Simulation summary

Co1 Fe3 Pt4 (space group P4/mmm) was studied in PET-OMat-S (machine-learned potential), where its B_0 equals 180 GPa. Within r2SCAN-L, Bi2 O6 Pb1 (space group P-31m) is found to have a ΔH_f of -1.03 eV atom⁻¹. As3 Cs1 Mg1 Zn3 (space group Pmm2) was studied in PBEsol (remark: doubtful: the gap is so narrow that the bands may be inverted), where its effective mass of electrons equals 0.18 mₑ. Within HISS, the (100) surface of Sr2MnO3Cl (space group P4/nmm) (5.8 Å film) (remark: doubtful: this k-mesh is coarse for a metal) is found to have a VBM depth below vacuum of 4.99 eV. Within mBEEF, a neutral W vacancy (4-fold site) in AgBiW2O8 (space group C2/m) (24-atom cell, from the pure elements) (remark: doubtful: it includes the strain energy of another functional's geometry) is found to have a ΔE_f of 14.04 eV. Within HSE06, the Ag2 Au7 In2(110) surface (space group C2/m) (18.6 Å film) is found to have a D(E) averaged from about 0.2 eV below to about 0.2 eV above E_F of 0.248 states/eV per atom. Within HISS, the Cd1 S3 Zn2(11-20) surface (space group R3m) (3.9 Å film) is found to have a conduction band minimum below the vacuum level of 3.04 eV. Within PBEsol, ordered Mg0.5Zn0.25Hg0.25Te (space group Pm) (remark: doubtful) is found to have a total (electronic + ionic) dielectric constant of 11.7. the C1 Ga1 Zr2(11-20) surface (space group R3m) (6.6 Å film) was studied in PET-OMat-S (machine-learned potential), where its surface energy γ equals 1.61 J m⁻². the Ag2 Ba1(11-20) surface (space group P6/mmm) (14.4 Å film) was studied in PBEsol, where its surface energy γ equals 0.70 J m⁻². Within MACE-MPA-0 (machine-learned potential), Cu1 Pd1 V3 (space group I4mm) is found to have a B_0 of 172 GPa. Within r2SCAN+D3(BJ)-ATM, Rb substituting for Ba in Ba2Ti6O13 (space group C2/m) (1 in 4) is found to have a D(E) averaged from about 0.4 eV below to about 0.4 eV above E_F of 0.314 states/eV per atom. Within HSE06, neutral P(Ga) (site 1 of 3) in ordered Ga0.6Al0.4P0.8Sb0.2 (space group Imm2) (50-atom cell, from the pure elements) is found to have a ΔE_f of 3.16 eV. Within HSE06, the Pt1 Rh2(0001) surface (space group P-3m1) (6.6 Å film) is found to have an electron work function of 5.06 eV. Within r²SCAN, Mg1 Rh2 Ta1 (space group I4/mmm) is found to have a D(E) averaged from about 0.4 eV below to about 0.4 eV above E_F of 0.406 states/eV per atom. Within EAM (force field), the Mo1 W5(110) surface (space group P4/mmm) (8.9 Å film) is found to have a surface energy γ of 2.50 J m⁻².